Bi transport along the coincidence interface of Cu(111) with TaN(0001) of WC type, N-terminated (matched at 4:3 surface cells, rotated by 30°, TaN strained by -0.6% and -0.6%) was studied in RPBE (remark: the same calculation in r2SCAN missed its lab check; an idealized interface), where its diffusion activation energy along [-101], including any defect formation equals 1.14 eV, its diffusion activation energy along [1-21], including any defect formation equals 1.14 eV, its minimum activation energy over directions, referenced to bulk diffusion equals -0.12 eV and its effective boundary activation energy with segregation, Q_gb + E_seg, minus the bulk activation energy (lowest-Q direction) equals -0.42 eV.

The band of the symmetric Hf-O stretch of O bonded to Hf and two Zr (mixed with the skeletal bend at Zr bonded to seven O; one mode per cell) at the reacting site after the step HfCl3* → HfCl2* + Cl* (earlier: HfCl4 dissociates at its bond to Cl) on bare monoclinic ZrO2(-111) (1.3 nm² cell) was studied in r2SCAN+rVV10 (remark: not checked against measurements; the product may have lower forms), where its integrated IR absorption intensity per cell, polarised along the surface normal equals 100 km/mol.

Within r2SCAN+rVV10, one Ar atom in silicon-rich hydrogenated amorphous silicon nitride (SiN:H) with 13% H (modelled as Si52N56H16) (at one cell's lowest site, centred 2.47 Å from the nearest atom of the undisturbed glass, closest contact Ar to H 2.62 Å) (remark: not checked against measurements; the glass is a bond-switching model) is found to have a gas insertion energy E_ins (w.r.t. the free gas, negative for binding) of -0.03 eV and a ΔZPE of dissolution of 0.02 eV.

Within HSE06, the Zr–S complex (Zr(Al)–S(N)) in Al1 N1 (charge 0, spin 1, about C3v symmetry, nucleus: Zr with 4 N at 2.12 to 2.46 Å and 1 S at 2.43 Å, part of the defect and with the most spin) (remark: hardly checked against measurements for such a metal; much of the isotropic part may be the PAW potential's error; the isotropic part is numerically unsure by about 3 MHz; the orbital term is left out, and may be large; the isotropic part lacks core polarization) is found to have a smallest-magnitude principal value of the ⁹¹Zr hyperfine tensor of 53.9 MHz, a ⁹¹Zr hyperfine interaction tensor eigenvalue of second-largest magnitude of 76.6 MHz and a largest-magnitude principal value of the ⁹¹Zr hyperfine tensor of 76.6 MHz.

the reaction 3/2 [Al(N(CH3)2)3]2(g) + Ni(CH2CHCH2)Cp(g) → NiAl(s) + Al(N(CH3)2)2Cp(g) + Al(CH2CHCH2)(N(CH3)2)2(g) + 5 CH3NCH2(g) + 5/2 H2(g) was studied in ωB97M(2) with measured sublimation enthalpies and rev-vdW-DF2's formation energy of the solid (remark: the same calculation in ωB97M-V missed its lab check), where its reaction enthalpy ΔH at T = 298 K equals 9.54 eV.

Within HSE06, the vacancy–Al complex (V(Ga)–Al(Zn)) in Ga1 In1 O4 Zn1 in P2/m, monoclinic (with its cations ordered, net spin 1 μB at charge -1 and 0 μB at charge -2) (remark: one charge is never the lowest (negative U); the same atoms are lower as another defect; the carrier changes its orbital on the way; from an extrapolated curve; such barriers missed their lab check, and real ones can be far lower) is found to have a classical barrier to hole trapping by the defect in charge state -2, from configuration-coordinate curves of 0.06 eV.

The Ti–Li complex (Ti(Ga)–Li(Ga)) in monoclinic Ga2O3 (charge +2, spin 3/2, on the Ga site with 4 O at a mean 1.84 Å and the Ga site with 6 O at a mean 2.00 Å, about Cs symmetry, nucleus: Ti with 6 O at 1.88 to 2.13 Å, part of the defect, 3.65 Å from the atom with the most spin) was studied in PBEsol on HSE06 geometries (remark: the ground state is unsure), where its spin density integrated over the atom's Voronoi cell equals -0.002 electrons.

Within r2SCAN, Cd1 Se1 in F-43m, cubic (in tension along [110], other stresses relaxed) is found to have a transverse strain perpendicular to the loading direction and to [001] at 15% tensile strain of 1.7 %, a transverse strain perpendicular to the loading direction and to [001] at 17.5% tensile strain of 1.9 %, a transverse strain perpendicular to the loading direction and to [001] at 20% tensile strain of 2.1 % and a transverse strain perpendicular to the loading direction and to [001] at 22.5% tensile strain of 1.8 %.

Within r2SCAN, vacancy-assisted vanadium migration in Al3 Ni2 in P-3m1, trigonal (on Ni's site, paired with a vacancy of Ni, rich limits set by the pure elements or spontaneous vacancies, ignoring other compounds) (remark: this method missed its lab check; an upper bound; diffusion in real samples may be far faster) is found to have a Q with thermal equilibrium vacancies (Ni-rich limit) of 3.94 eV and a Q with thermal equilibrium vacancies (Al-rich limit) of 2.34 eV.

Within RPBE//r2SCAN+rVV10, initially bare tetragonal SrTiO3(001), TiO2-ended, after adsorbing 5.0 HCl per nm² (1.21 nm² cell) (remark: a rebuilt layer, which a real surface needn't reach) is found to have a vacuum potential energy step change from the unmodified surface, relative to the deep-slab potential of 1.32 eV.

NiSi thermal ALD (Ni(PF3)4 pulse, then SiH2Cl2 pulse) on the Ni/Si-terminated (010) face of NiSi, axes b < a < c (doses: 10 Pa for 2 s then 100 Pa for 10 s, with 5 s purges) was studied in a mean-field microkinetic model on r2SCAN+rVV10//rev-vdW-DF2 (worse than guessing on published processes) (remark: this model missed its lab check; no growth of NiSi; that may be false, as this functional puts deposition too far uphill), where its net per-cycle Ni growth at 100 °C equals 0.00 atoms/nm², its net per-cycle Si growth at 100 °C equals 0.015 atoms/nm², its net per-cycle Ni growth at 200 °C equals 0.00 atoms/nm², its net per-cycle Si growth at 200 °C equals 0.00 atoms/nm², its net per-cycle Ni growth at 300 °C equals 0.00 atoms/nm² and its net per-cycle Si growth at 300 °C equals 0.00 atoms/nm².

Ge-doped Zn2SnO4 (P4122), 12.5% Ge_Zn, 3.1×10²¹ cm⁻³ (periodic array of neutral dopants, site beside 4 O, at the undoped r2SCAN lattice, site symmetry 2, no spin-orbit coupling) was studied in TASK on r2SCAN geometries (remark: not checked against measurements; another form is close in energy, and other methods may prefer it), where its ratio of doped to pristine conduction band velocity where E_F would lie with one electron per dopant, corrected for the array's zone folding equals 0.81, its spectral weight of the unfolded conduction band at the hypothetical E_F for n = N_dopant equals 70 %, its fraction of conduction-band weight on germanium at the level one electron per dopant would fill to equals 5.3 % and its site-projected conduction-band weight (replaced atom, before doping, at the level reached with one electron per dopant) equals 3.1 %.